First-principles data

Q: What does MGGAC give for the (100) surface of BeCN2 (I-4m2) (14.8 Å film)?
A: The theoretical smallest direct gap is 5.091 eV.

Task: estimate the r2SCAN+rVV10 result for the Li_Ag defect in rhombohedral Cu2AgCo2 (#166) (1-in-7 replacement).
Answer: density of states within about 0.4 eV of the Fermi level 0.529 states/eV per atom, spin polarisation near the Fermi level -50.57 %, net spin moment of the cell 25.25 μB and largest spin moment on one atom 1.931 μB